Computed values

Task: estimate the MACE-MPA-0 (machine-learned potential) result for hafnium oxide (HfO₂) (P4₂/nmc, no. 137) (-3.6% biaxial strain in the (001) plane).
Answer: strain energy 56.47 meV/atom and ⟨σ_∥⟩ (tension positive) -23.45 GPa

Q: What does PET-MAD-S 1.6 (machine-learned potential) give for CN₃Ti₈ (C222, no. 21) (+3.6% biaxial strain in the (001) plane)?
A: The strain energy is 30.30 meV/atom and the ⟨σ_∥⟩ (tension positive) is 10.15 GPa.

Q: What does rigid-ion Morse (force field) give for tetragonal perovskite barium titanate (+5.4% shear strain between [110] and [001]) (remark: doubtful)?
A: The strain energy is 15.26 meV/atom and the τ is 7.063 GPa.

Task: estimate the SevenNet-l3i5 (machine-learned potential) result for Bi₂FeO₆Sc (R3, no. 146) (+3% biaxial strain in the (0001) plane).
Answer: strain energy 18.89 meV/atom and ⟨σ_∥⟩ (tension positive) 7.233 GPa